{"formula": "SnGeO4", "sg": "Pmn21", "case": "neutral Sn vacancy, 24-atom cell", "xc": "rSCAN", "net spin moment of the cell [μB]": 4, "largest spin moment on one atom [μB]": 0.636}
{"formula": "Na₂ReI₆", "case": "2D form", "xc": "DFT (r2SCAN)", "ionization energy [eV]": 6.54}
{"formula": "rhombohedral Si₂CGe", "sg": "R3m, rhombohedral", "xc": "DFT (PBE)", "density of states within about 0.4 eV of the Fermi level [states/eV per atom]": 0.106, "highest zone-centre vibration of the computed cell [cm⁻¹]": 718.3}
{"formula": "rhombohedral ordered Ge₀.₃₇₅Si₀.₆₂₅", "sg": "R3m, rhombohedral", "case": "neutral Ge interstitial (Geᵢ), 32-atom supercell", "xc": "DFT (PBE)", "largest shift of a host atom [Å]": 2.961}
{"formula": "La₂C₂IBr", "case": "2D form", "xc": "DFT (PBE)", "remark": "doubtful", "work function [eV]": 4.67}
{"formula": "tetragonal aluminum antimonide(100) surface", "sg": "I-4m2, tetragonal", "case": "thickness t = 5.4 Å", "xc": "DFT (PBEsol)", "density of states within about 0.2 eV of the Fermi level [states/eV per atom]": 0.328}
{"formula": "K2PbO3", "sg": "Cmcm", "xc": "PBE+D3", "mean electron effective mass [m_e]": 0.45}
{"formula": "rhombohedral CsLaNF(11-20) surface", "sg": "R3m, rhombohedral", "case": "thickness t = 7.7 Å", "xc": "DFT (r2SCAN)", "ionization energy [eV]": 1.88}